DFT results

α-Al2O3 (space group R-3c), Mg on Al's site next to interstitial H, charge +2, spin 1, about C1 symmetry, nucleus: Al with 6 O at 1.83 to 2.01 Å, 1.99 Å from the atom with the most spin
functional: HSE
remark: the isotropic part lacks core polarization
smallest-magnitude principal value of the ²⁷Al hyperfine tensor: -12.1 MHz
intermediate-magnitude principal value of the ²⁷Al hyperfine tensor: -12.4 MHz
aluminum-27 A-tensor principal value with the largest magnitude: -13.7 MHz